NaLiGeTeO6 [R3], biaxially strained by +2% in the (0001) plane, cell otherwise fixed by G0W0+BSE -> binding energy of the first direct exciton 1.185 eV, lowest bright exciton energy 5.242 eV, n(589 nm) with excitonic effects 1.817
CsMgBiCl6 [P312], under 3 GPa by HSE06+BSE -> binding energy of the first direct exciton 0.838 eV, lowest bright exciton energy 4.034 eV, onset of the high-absorption region (α ≥ 10/μm) 3.908 eV, reflectance at 589 nm 11.19 %, refractive index at 589 nm 2.006